First-principles data

According to DFT-r2SCAN, orthorhombic AuBaCaSi3 in No. 69 has a mean atomic volume of 24.0 Å3/atom.

At the DFT-r2SCAN level, La8NiRuRh2 in P2/m shows a mean atomic volume of 32.6 Å3/atom.

According to r2SCAN+rVV10, triclinic C15H11NO4 in No. 2 has a mean atomic volume of 9.1 Å3/atom.

At the DFT-r2SCAN level, RbH4Cl in Pmmn shows a mean atomic volume of 17.2 Å3/atom.